When K2Sc12Ge3P2S10 [C2/m, No. 12] is calculated with r²SCAN, the B_0 is 60 GPa.
When Cs2SrF4 [Pbam, No. 55] is calculated with r²SCAN, the density is 4.27 g/cm³, the E_hull (compound itself excluded from the hull) is 37 meV/atom and the cohesive energy is 4.37 eV atom⁻¹.
When SnO(SO4) [C2/c, No. 15] is calculated with HSE06, the calculated direct band gap is 5.01 eV, the calculated SOC-corrected band gap is 4.94 eV, the density is 4.11 g/cm³ and the E_hull (compound itself excluded from the hull) is 17 meV/atom.
We ran r2SCAN+rVV10 on Sc3TaC3 [C2/m, No. 12] (remark: the magnetic order is undecided) and found that its largest atomic magnetic moment is 0.04 μB, its magnetization is 0.06 T and its unsigned degree of spin polarisation at E_F is 48 %.
We ran r²SCAN on Rh2NbGa [Fm-3m, No. 225] and found that its density is 10.23 g/cm³, its E_hull (compound itself excluded from the hull) is 130 meV/atom, its cohesive energy is 5.60 eV atom⁻¹ and its density of states at the Fermi level is 0.89 per eV per atom.
We ran r2SCAN+rVV10 on Ti4C2Bi3 [Immm] and found that its net magnetic moment μ is 0.00 μB/atom.
We ran r²SCAN on Co7Ni [P-6m2, No. 187] and found that its shear modulus is 96 GPa and its elastic modulus (E) is 253 GPa.
When TiNbWBi [P4/nmm, No. 129] is calculated with r²SCAN, the net magnetic moment μ is 0.00 μB/atom.
We ran r²SCAN on BiCdZnO2(PO4) [Pnma] and found that its density is 6.49 g/cm³ and its cohesive energy is 4.38 eV atom⁻¹.
We ran the study of adsorption in BEEF-vdW (on RPBE's structures) on the (01-12) facet of ScTa2C3 [P-3m1, No. 164] (slab: large) and found that its standard deviation of the hydrogen adsorption energy over the BEEF-vdW ensemble is 0.10 eV.
We ran r²SCAN on the (0001) facet of Zr3SnC2 MAX phase and found that its surface energy σ is 1.95 J m⁻².
We ran r²SCAN on ThTe2 [Pnma, No. 62] and found that its E_f is -1.45 eV atom⁻¹.
We ran r²SCAN on UO3 [Pm-3m] and found that its E_f is -3.22 eV atom⁻¹. In the lab, UO3 (Pm-3m) shows a formation enthalpy of -290 kcal/mol (δ, 298 K, solution calorimetry).
When FrPaS3 [Pm-3m, No. 221] is calculated with DD-r2SCANH with spin-orbit coupling, the excess of the smallest direct bandgap over the fundamental bandgap at the DD-r2SCANH level is 0.00 eV.
We ran r2SCAN+rVV10 on Cs2TeSe4 [C2/m] and found that its E_f is -0.78 eV atom⁻¹.
When a Cl atom occupying a Se lattice site in Y7As3Se6 [C2/m, No. 12] is calculated with a hydrogen-like model (on r2SCAN+rVV10's band mass) (remark: a hydrogen-like estimate), the Cl donor level below the conduction band minimum is 0.01 eV and the deepest defect level measured from the nearest band edge is 0.01 eV.
We ran r²SCAN on Nb6HgAl [P4/nmm, No. 129] and found that its net magnetic moment μ is 0.00 μB/atom.
We ran HSEsol on Mg16Cd7SnSe8S16 [P1, No. 1] and found that its E_f is -1.23 eV atom⁻¹.
We ran r2SCAN+rVV10 on the (100) facet of Pt4Br7F9 [P1, No. 1] (remark: from the mean of two unlike faces) and found that its E_vac − E_VBM (semilocal DFT) is 7.82 eV and its semi-local DFT electron affinity (EA) is 6.24 eV.
When the (211) facet of Mg4Ir7As6 [Im-3m, No. 229] is calculated with r²SCAN, the surface energy σ is 1.10 J m⁻².
When the (0001) facet of Cs3KSn4P4 [P6_3mc, No. 186] is calculated with r²SCAN, the surface energy σ is 0.34 J m⁻².
When the (01-2) facet of Cu4O4N [P-1, No. 2] is calculated with r2SCAN+U+rVV10, the surface energy σ is 1.21 J m⁻².
When Sc3ThHfCN4 [C2/m, No. 12] is calculated with r²SCAN, the atomic volume is 13.0 Å³/atom.
We ran r2SCAN+rVV10 on BaBi2Ru8O24 [R-3, No. 148] and found that its shear modulus is 39 GPa and its elastic modulus (E) is 102 GPa.
We ran r2SCAN+rVV10 on Be10Ge3Te16 [P-43n, No. 218] and found that its E_f is -0.31 eV atom⁻¹.
When Ga2AlRhO6 [P21/m] is calculated with HSE06, the calculated energy gap is 3.50 eV.
When the (110) surface of Lu5W2N5 [I4/mmm] is calculated with r²SCAN, the work function φ is 3.19 eV.
We ran r²SCAN on Nb7N9 [P3_121, No. 152] and found that its calculated direct band gap is 0.64 eV.
When Al4Si2C5 [P1] is calculated with r²SCAN, the atomic volume is 11.0 Å³/atom.
We ran r²SCAN on the (100) surface of TiSi2P2SeS [Pnma] and found that its work function φ is 3.96 eV.
We ran LDA on the (11-20) facet of MoTe [P6_3/m, No. 176] and found that its surface energy σ is 0.05 J m⁻².
We ran HSE06 on GdTiTaO6 [P2_1/c, No. 14] and found that its calculated direct band gap is 5.25 eV.